{"compound": "amorphous-phase InGaZnO₄", "system": "O atom (of a hydroxyl; neighbours Ga at 1.89 Å (which has 4 O), Zn at 2.03 Å (4 O); H at 0.984 Å; 0.98 Å from the defect) at interstitial H (charge +1; as a hydroxyl; nearest metals Ga at 2.3 Å, Ga at 2.4 Å, Zn at 2.6 Å, Zn at 2.6 Å and Ga at 2.9 Å)", "method": "LAK with a full core hole on r2SCAN geometries", "remark": "such values missed their lab check; a learned potential made the glass", "shift of the onset of the O K-edge absorption (relative to the same atom without the defect) [eV]": 1.63, "shift of the centroid of the O K-edge absorption (relative to the same atom without the defect) [eV]": 0.71}
{"compound": "HfO₂(001) (monoclinic, clean surface)", "system": "ordered monolayer of the phosphonic acid C12H27O3P (R-PO(OH)2 → RPO3H* + H*, R = dodecyl, H* on a surface anion), 1-molecule cell, 3.79 molecules/nm²", "method": "BEEF-vdW on rev-vdW-DF2 geometries", "remark": "not checked against measurements; includes a rearrangement of the surface", "reaction energy per molecule (from the uncoated surface and the gas, negative if favourable) [eV]": -3.31}
{"compound": "Σ51 (1 1 10)[1-10] symmetric tilt grain boundary in bcc Nb", "method": "r2SCAN + Landauer transport", "remark": "this method missed its lab check", "specific resistance [fΩ m²]": 0.539, "mean electron reflection probability [%]": 51.0, "Landauer conductance per area [×10¹⁵ S/m²]": 0.9466}
{"compound": "Al in place of one Zr atom 4.6 Å below the Si-terminated ZrSi2(021) surface", "system": "axes c < a < b", "method": "r2SCAN+rVV10 on rescaled rev-vdW-DF2 geometries", "remark": "the same calculation in rev-vdW-DF2 missed its lab check on pure metals; metastable, as a structure with a displaced host atom lies lower", "substitution energy (Al taken from solid Al, Zr returned to solid Zr) [eV]": 4.12}
{"compound": "brookite TiO₂(001) (Pbca, free-standing slab, 6 cation layers)", "system": "Miller indices referred to a 9.2 × 5.4 × 5.1 Å cell, NH substituted for O, 2 per 50 Å² surface cell on each side", "method": "LDA on r2SCAN+rVV10 geometries", "remark": "not checked against measurements", "surface energy (mean of both faces, relative to the crystal and free NH3 and H2O at 0 K) [J/m²]": 1.84, "energy change from the bare film (per O replaced by NH, taking up NH3 and giving off H2O, negative if favorable) [eV]": 0.796}
{"compound": "LaOs₂", "space_group": "P6₃/mmc", "system": "r²SCAN geometry", "method": "DFT-PBEsol", "ballistic conductance per area (across the (0001) plane) [×10¹⁵ S/m²]": 0.561, "ballistic conductance per area (across the (10-10) plane) [×10¹⁵ S/m²]": 0.612, "ballistic conductance per area (across the (11-20) plane) [×10¹⁵ S/m²]": 0.620, "ballistic conductance per area (across the (10-11) plane) [×10¹⁵ S/m²]": 0.641}
{"compound": "diamond cubic Si", "space_group": "Fd-3m", "system": "interstitial Ta, charge +2, spin 3/2, about Td symmetry, nucleus: Si with 4 Si at 2.35 to 2.36 Å, 5.96 Å from the atom with the most spin, mean of 12 alike", "method": "DFT-HSE06", "remark": "sensitive to the k-mesh; the isotropic part lacks core polarization", "principal ²⁹Si hyperfine value (smallest in size) [MHz]": -1.85, "principal ²⁹Si hyperfine value (middle in size) [MHz]": -1.86, "principal ²⁹Si hyperfine value (largest in size) [MHz]": -2.82}
{"compound": "OH-terminated α-cristobalite SiO₂(101) with 4.9 single Si-OH groups per nm²", "system": "band of the symmetric N-C stretch of CH3 bonded to N (mixed with the rock of CH3 bonded to N; 2 modes per cell) at the reacting site before the step O-Hf(C5H5)(NMe2)2* → O-HfH(C5H5)(NMe2)* + MeN=CH2 (earlier: HfCp(NMe2)3 binds at O-H and loses NMe2 as HNMe2), 1.6 nm² surface cell", "method": "r2SCAN+rVV10", "mean length of the stretching bonds [Å]": 1.458, "Cartesian force constant between the bond's two atoms (along the bond) [eV/Å²]": 19.3, "share of the named motion in the band [%]": 52}
{"compound": "w-GaN:Sc with Sc at 25% of cation sites", "system": "(0001) thin film under -2% biaxial strain, one quasirandom Ga₃₆Sc₁₂N₄₈ supercell, monodomain state", "method": "DFT (LDA)", "remark": "not checked against measurements", "elastic constant C11 [GPa]": 322, "elastic constant C12 [GPa]": 165, "elastic constant C13 [GPa]": 135, "elastic constant C33 [GPa]": 318, "elastic constant C44 [GPa]": 70}
{"compound": "amorphous indium gallium zinc oxide with an atomic ratio of In:Ga:Zn = 5:1:3", "system": "O atom (bonded to 2 In and 1 Zn; 2.59 Å from the defect) at interstitial H (charge +1; as a hydroxyl; nearest metals Zn at 2.3 Å, Zn at 2.6 Å, In at 2.6 Å, In at 2.6 Å and Ga at 2.8 Å)", "method": "DFT-r2SCAN", "remark": "not checked against measurements; a learned potential made the glass; without the cell's charged background, about 0.2 eV higher per unit of positive charge; with the core hole its sign may differ", "initial-state O 1s binding-energy shift (relative to its element's mean in the defect-free film) [eV]": -0.51, "initial-state O 1s binding-energy shift (relative to the same atom without the defect) [eV]": 0.10}
{"compound": "magnesium aluminum oxide spinel", "system": "F interstitial (Fᵢ)", "method": "DFT-HSE06", "remark": "a lower state may be missing; the guest may have taken a host atom's site; a further charge may be stable; this method missed its lab check", "highest stable charge [e]": 1}
{"compound": "hydrogen interstitial defect in amorphous In-Ga-Zn oxide of metal composition In:Ga:Zn = 10:1:1", "system": "charge +1, H bonded to an O whose In neighbours lie at 2.01, 2.16, 2.49 Å, next O at 1.42 Å from the H", "method": "DFT-r2SCAN", "remark": "a learned potential made the glass; this method's wavenumbers just missed their lab check", "harmonic O-H stretch wavenumber [cm-1]": 2204, "O-H bond length [Å]": 1.043, "Bader charge of H [e]": 0.64}
{"compound": "one Re atom on free-standing pristine monolayer 1H-WSe2", "method": "rev-vdW-DF2 on r2SCAN+rVV10 geometries", "remark": "not checked against measurements; a trap on the path costs more to leave", "barrier to pass through the sheet from where it lands [eV]": 0.02}
{"compound": "CsRh₂As₂", "space_group": "I4/mmm", "system": "r²SCAN geometry", "method": "PBEsol + Boltzmann transport with a constant relaxation time", "remark": "the same calculation in r2SCAN missed its lab check on Hall coefficients for a constant mean free path; so anisotropic that a polycrystal's value can lie far from the mean", "ordinary weak-field Hall coefficient at 295 K (negative if electron-like) (field along a) [×10⁻¹⁰ m³/C]": -5.07, "ordinary weak-field Hall coefficient at 295 K (negative if electron-like) (field along c) [×10⁻¹⁰ m³/C]": -6.31, "ordinary weak-field Hall coefficient at 295 K (negative if electron-like) (averaged over directions) [×10⁻¹⁰ m³/C]": -5.48}
{"compound": "rhombohedral Sb2Te3", "space_group": "R-3m", "system": "C on Sb's site", "method": "r2SCAN+rVV10 with HSE06 band edges", "remark": "an unsure finite-size correction; a charge may not be stable; this method missed its lab check on levels", "zero phonon line (hole capture at charge -1) [eV]": 0.23, "relaxation energy (hole capture at charge -1) [eV]": 0.06, "emission width at 300 K (hole capture at charge -1) [eV]": 0.13}
{"compound": "gas-phase dissociative ionization e⁻ + WO2(OMe) → WO2⁺ + OCH3 + 2 e⁻", "method": "PBE0-D3(BJ)//ωB97X-D3(BJ)", "remark": "not checked against measurements", "thermochemical threshold energy at 0 K [eV]": 13.52}